Computed values

formula & system & method & remark & result \\
\hline
(2×2)-O/Ru(0001) (0.25 ML, hcp hollow) & C atom (bonded to 2 O and C) of intact adsorbed CF3COOH, coverage 0.99 per nm² & RPBE ΔSCF on r²SCAN+rVV10 geometries & its lab check passed, but had no case like this & C 1s core-electron binding energy (CEBE) from E$_{F}$ on a scale anchored to one measured line 287.44 eV \\
clean α-Al$_{2}$O$_{3}$(0001) slab & C atom (bonded to H and 2 C; one of 5 alike) of intact adsorbed MgCp2, coverage 0.73 per nm² & PBEsol ΔSCF on r²SCAN+rVV10 geometries & its lab check passed, but had no case like this; partly dissociated, with a bond stretched by over 18% & binding energy E$_{b}$ of the carbon 1s level with respect to the vacuum level of the surface without adsorbates (calibrated to one measured line) 289.02 eV \\
(101) surface of α-cristobalite SiO$_{2}$ with a single-silanol density of 4.9 nm⁻² & C atom (in C3H9O3Si; bonded to 3 H and Si; one of 2 alike) of the adsorbed product of the step O-SiMe3* + O3 → O-SiMe2(OOOMe)* (earlier: SiMe3(NMe2) binds at O-H and loses NMe2 as HNMe2), coverage 0.61 per nm² & PBEsol ΔSCF on r²SCAN+rVV10 geometries & its lab check passed, but had no case like this; the product may have lower forms & binding energy E$_{b}$ of the carbon 1s level with respect to the vacuum level of the surface without adsorbates (calibrated to one measured line) 289.89 eV \\
Mo(110)-(2×1)-O (θ = 1/2, 3-fold hollow sites) & C atom (bonded to 2 H, C and Al; C-C 1.53 Å, C-Al 1.97 Å) of intact adsorbed AlEt3, coverage 0.89 per nm² & PBEsol ΔSCF on r²SCAN+rVV10 geometries & its lab check passed, but had no case like this; at best metastable, as a reacted form is lower & C 1s core-electron binding energy (CEBE) from E$_{F}$ on a scale anchored to one measured line 283.30 eV \\
amorphous HfO$_{2}$ surface with OH at an areal density of 6.7 nm⁻² & C atom (in C5H9O2; bonded to 3 H and C; one of 3 alike) of reacted tBuCOOH (split into C5H9O2 (on Hf) and H (on O)), coverage 0.84 per nm² & PBEsol ΔSCF on r²SCAN+rVV10 geometries & its lab check passed, but had no case like this; one small patch, and a learned potential made the glass; other products may be lower & binding energy E$_{b}$ of the carbon 1s level with respect to the vacuum level of the surface without adsorbates (calibrated to one measured line) 289.85 eV \\
bare C54-TiSi2(001) & C atom (in C4F5; bonded to F and 2 C) of reacted octafluorocyclobutane (split into F (on Ti), C4F5 (on Ti) and 2 × F (on Si and Ti)), coverage 0.64 per nm² & r²SCAN ΔSCF on r²SCAN+rVV10 geometries & its lab check passed, but had no case like this; the thin slab distorts; the surface is metastable, as it has a lower form; other products may be lower & C 1s core-electron binding energy (CEBE) from E$_{F}$ on a scale anchored to one measured line 285.96 eV \\
bare RuAl(110) & C atom (bonded to 3 H and N; one of 2 alike) of intact adsorbed SiH3(NMe2), coverage 1.00 per nm² & RPBE ΔSCF on r²SCAN+rVV10 geometries & its lab check passed, but had no case like this; at best metastable, as a reacted form is lower & C 1s core-electron binding energy (CEBE) from E$_{F}$ on a scale anchored to one measured line 285.78 eV \\
H-terminated Si(100)-(2×1) (one H per dimer atom) & C atom (in C10H24MoN3; bonded to 3 H and C; one of 6 alike) of the adsorbed product of the step Si-H* + Mo(NtBu)2(NMe2)2 → Si-Mo(NtBu)2(NMe2)* + HNMe2, coverage 0.85 per nm² & HSE06 ΔSCF on r²SCAN+rVV10 geometries & its lab check passed, but had no case like this; the product may have lower forms & binding energy E$_{b}$ of the carbon 1s level with respect to the vacuum level of the surface without adsorbates (calibrated to one measured line) 289.57 eV \\
p(2×2)-O/Ir(111) (0.25 ML, fcc hollow) & C atom (bonded to O and Co, and to Ir of the surface) of intact adsorbed CoCp(CO)2, coverage 0.98 per nm² & PBEsol ΔSCF on r²SCAN+rVV10 geometries & its lab check passed, but had no case like this; partly dissociated, with a bond stretched by over 18%; at best metastable, as a reacted form is lower; a bond of the surface opens & C 1s core-electron binding energy (CEBE) from E$_{F}$ on a scale anchored to one measured line 285.80 eV \\